We ran TASK on r2SCAN geometries on cubic BN (F-43m) with O/(O+N) = 1.56% (1.3×10²¹ cm⁻³) (periodically repeated neutral dopants, lattice constants fixed at the undoped r2SCAN values, no SOC) (remark: the same calculation in HSE06 missed its lab check; the Fermi level is uncertain) and found that its ε$_{F}$ − ε$_{v}$ is 5.760 eV.
We ran HSE06 on a Si-for-Al substitution neighboring a C-for-Al substitution in alpha-Al$_{2}$O$_{3}$ (R$\bar{3}$c) (lowest-energy configuration for each charge state) (remark: the supercell may bias an open shell's anisotropy; not checked against measurements) and found that its ε(+2/+1) − E$_{VBM}$ at ΔV/V = -1.5% (hydrostatic) is 4.303 eV, its ε(+2/+1) − E$_{VBM}$ at ΔV/V = +1.5% (hydrostatic) is 4.445 eV, its defect level E(+2/+1) − E$_{v}$, (001) biaxial strain of -2% is 4.116 eV, its thermodynamic transition level ε(+2/+1) relative to the valence band maximum, uniaxial stress along [100] giving -1% strain is 4.328 eV and its thermodynamic transition level ε(+2/+1) relative to the valence band maximum, uniaxial stress along [100] giving +1% strain is 4.381 eV.
When Li on Mg's site next to a vacancy of Mg in MgO (Fm-3m) (charge -1, spin 1, about C2v symmetry, nucleus: O with 6 Mg at 2.08 to 2.14 Å, 2.93 Å from the atom with the most spin, mean of 4 alike) is calculated with r2SCAN on HSE06 geometries, the ¹⁷O C$_{Q}$ is -0.57 MHz and the atomic spin population (Voronoi partitioning) is 0.027 electrons.
When the etch step *Ga + *AsH + HF(g) + NH3(g) → *Ga-F + *AsH-H + NH3(g) (HF splitting its H-F bond over Ga and AsH, with NH3 as the proton's relay) on GaAs(100)-(2×2) terminated by As dimers each carrying one H (1.28 nm^2 surface supercell) is calculated with r2SCAN+rVV10 (remark: not checked against measurements), the E$_{coads}$ of both molecules before reaction (negative if bound) is -1.15 eV, the ΔE (separated reactants → separated products) is -0.25 eV, the energy of reaction from the isolated reactants to the adsorbed products, without desorption is -0.51 eV and the product desorption energy is 0.26 eV.
We ran RPBE//rev-vdW-DF2 on TaF$_{5}$* + H* → TaF$_{4}$* + HF* on TaSi$_{2}$(10$\bar{1}$2) (Si termination, precovered with 13.8 H per nm²) (cell cross-section 1.53 nm^2) (remark: the surface itself rearranges; the barrier may be too high, as the path starts above the reactants' lowest state; the layer rearranges into a higher form than its reference, and a lower one may exist; the barrier may be too low, as DFT didn't follow the whole path; DFT didn't follow the whole path) and found that its E$_{a}$ relative to separately adsorbed reactants is 2.57 eV.
When ring-closed C(CHCH$_{3}$)CHCHCHCH adsorbed on the aluminum-terminated (100) face of NiAl is calculated with rev-vdW-DF2 (remark: this method missed its lab check on binding energies), the harmonic ΔG$_{ads}$ at 200 °C, 10 Pa is -1.94 eV, the harmonic ΔG$_{ads}$ at 300 °C, 10 Pa is -1.65 eV and the harmonic ΔG$_{ads}$ at 400 °C, 10 Pa is -1.35 eV.
We ran ωB97M-V/SMD//B3LYP-D4 on Si–Si scission in Si(SiH$_{3}$)F$_{2}$-SiH$_{3}$ (Si cluster model) by HO$_{2}$⁻ in water without O–O scission (3 additional explicit water molecules, 1 M etchant, associative mechanism) (remark: this method missed its lab check; another of the molecules may react from a side branch more easily) and found that its largest free energy barrier at 25 °C measured from the reactants or any preceding minimum is 60.8 kJ mol⁻¹ and its lg(k/s⁻¹) per bond from Eyring theory at 25 °C and c(etchant) = 1 mol/L is 2.1.
We ran HSE06 on a vacancy on the N sublattice neighboring a Si-for-B substitution in B1 N1 (F$\bar{4}$3m) (charge -1, spin 1/2, about C1 symmetry, nucleus: B with 3 N at 1.54 to 1.61 Å and 1 Si at 2.02 Å, 2.7 Å from the atom with the most spin) (remark: in a test radical the isotropic part was over 25% off the all-electron value) and found that its ¹¹B Fermi contact term A$_{iso}$ is 54.9 MHz and its b(¹¹B) (A∥ = a + 2b) is 7.66 MHz.
We ran r2SCAN+rVV10 on the band of the antisymmetric N-H stretch of hydrogen-bonded NH2 bonded to Si (one mode per cell) at the reacting site after the step N-H* + N-Hf(NH2)3* → (N)2Hf(NH2)2* + NH3 (earlier: HfCl4 binds at N-H and loses Cl as HCl, then NH3 replaces the grafted group's Cl with NH2, releasing HCl (three times)) on (0001) surface of β-Si$_{3}$N$_{4}$ bearing 6.0 NH$_{2}$ and 6.0 NH per square nanometer (supercell cross-section 1.5 nm²) (remark: such values missed their lab check in r2SCAN+rVV10; the product may have lower forms) and found that its ν̃_harm is 3509 cm-1 and its harmonic vibrational frequency upon H-to-D isotopic substitution is 2578 cm-1.
When a Mg-for-Al substitution in rhombohedral perovskite LaAlO$_{3}$ (μ$_{tot}$(q = +2) = 3 μB, μ$_{tot}$(q = +1) = 2 μB) is calculated with HSE06 (remark: such energies were too low in their lab check), the vertical luminescence energy for conduction-band electron capture, initial defect charge +2 is 4.06 eV and the vertical photoionization energy for hole emission from charge state +2 is 1.41 eV.
We ran BEEF-vdW on rev-vdW-DF2 geometries on an ordered monolayer of the carboxylic acid C5H10O2 (R-COOH → RCOO* + H*, R = butyl, H* on a surface anion) on bare β-Ga$_{2}$O$_{3}$(010) (molecular coverage 2.91 nm⁻², 2 per periodic cell) (remark: this kind of calculation missed its lab check; such changes were mostly too negative) and found that its coating-induced work function change Δφ from the vacuum level shift under flat-band conditions is -1.64 eV.
When an O atom (bonded to 1 In and 3 Zn; 3.42 Å from the defect) at an O vacancy holding one H (charge +1; as H on metal; the missing O was bonded to 3 Zn; nearest metals Zn at 1.7 Å, Zn at 1.8 Å, Zn at 2.7 Å, Zn at 2.9 Å and Zn at 3.2 Å) in a-InZnO (In:Zn = 1:2) is calculated with LAK on r2SCAN geometries (remark: such values missed their lab check; a learned potential made the glass), the ¹⁷O quadrupolar coupling constant C_Q is -1.51 MHz.
We ran PBEsol on the band of the umbrella of CH3 bonded to N (mixed with the antisymmetric deformation of CH3 bonded to Si; 2 modes per cell) at the reacting site after the step SiMe3* → SiMe2* + Me* (earlier: SiMe3(NMe2) dissociates at its bond to NMe2) on bare ruthenium (0001) substrate (supercell cross-section 1.0 nm²) (remark: not checked against measurements; the product may have lower forms) and found that its out-of-plane IR intensity per cell is 2.5 km/mol.
When the band of the Si-O stretch of OH bonded to Si (mixed with the bend of OH bonded to Si; motion of the slab's own bonds; the lower in wavenumber of 2 such; one mode per cell) at the reacting site after the step O-MoCl4* + N2H4 → O-MoCl3(NHNH2)* + HCl (earlier: MoCl5 binds at O-H and loses Cl as HCl) on α-cristobalite SiO2(101) with 4.9 single silanols per nm² (1.6 nm² cell) is calculated with rev-vdW-DF2 (remark: the product may have lower forms), the average interatomic distance in the bonds that stretch is 1.632 Å.
When an O atom (bonded to Ru, and to Al of the surface; one of 3 alike) of intact adsorbed RuO4 on bare Al(111) slab (surface concentration Γ = 0.91 nm⁻²) is calculated with PBEsol ΔSCF on r2SCAN+rVV10 geometries (remark: its lab check passed, but had no case like this; at best metastable, as a reacted form is lower), the O 1s binding energy (referenced to the Fermi level, calibrated to one measured line) is 529.74 eV.
When an O atom (bonded to 2 Ga and 1 Zn; to 3 Ga and 1 Zn without the defect; 3.45 Å from the defect) at interstitial H (charge -1; as a hydroxyl; nearest metals Ga at 2.5 Å, Ga at 2.5 Å, Ga at 2.7 Å, Ga at 2.9 Å and Zn at 2.9 Å) in non-crystalline In–Ga–Zn oxide with [In]:[Ga]:[Zn] = 1:4:1 is calculated with HSE06 on r2SCAN geometries (remark: such values missed their lab check; a learned potential made the glass; metals trap two of the electrons, and in HSE06 such forms are almost never as stable as charge +1; includes a lasting rearrangement of the glass), the ¹⁷O quadrupolar coupling constant C_Q is 4.28 MHz.